DFT results

Ba2MnCdO4 (P4/mmm, no. 123)
functional: GGA-PBEsol
magnetic moment: 0.00 μB per atom

HfSn3S5Se3 (Pm, no. 6)
functional: PBE+D3(BJ)
density: 5.456 g/cm³
mean distance to the nearest neighbour: 2.602 Å
lattice constant a: 6.474 Å
lattice constant b: 3.701 Å
lattice constant c: 11.84 Å
β of the conventional cell: 91.22 °

AuBeSb (P63mc)
functional: LAK
density of states within about 0.2 eV of the Fermi level: 0.098 states/eV per atom

CaSrHfZrO6 (F-43m, no. 216)
functional: SevenNet-0 (machine-learned potential)
volume: 14.3 Å³ per atom

TiSi2O6 (C222), -2.25% biaxial strain in the (100) plane, other dimensions held
functional: GGA-PBEsol
mean distance to the nearest neighbour: 1.635 Å
shortest distance from O to its first shell of neighbours: 1.613 Å
longest distance from O to its first shell of neighbours: 1.784 Å

gamma-InSe (R3m), -3% uniaxial strain along [0001]
functional: PBE+D3(BJ)
energy relative to the unstrained cell: 2.790 meV/atom
uniaxial stress, positive in tension: -1.072 GPa

wurtzite BN
functional: HSE
theoretical band gap: 6.65 eV
experiment: BN (hexagonal, P63/mmc): band gap = 6.4 eV (approximate)

ScIn2AlN4 (Cmmm)
functional: PET-OMAD-S (machine-learned potential)
bulk modulus: 199 GPa